Calculated properties

1. clean Cu2O(111) surface, surface O atom (bonded to Cu, and to C and Zn of the adsorbate; 1.1 Å above the adsorbate-free surface's top heavy atom) beside reacted ZnEt2 (split into C2H5Zn (on Cu and O) and C2H5O (with O from the slab, with no bond to the surface)), surface coverage 0.81 nm⁻²: r²SCAN+rVV10 (remark: another termination may be more stable; the surface is metastable, as it has a lower form; includes a rearrangement of the slab; other products may be lower) d(O–Cu) 1.85 Å, d(O–C_ads) 1.44 Å, d(O–Zn_ads) 1.92 Å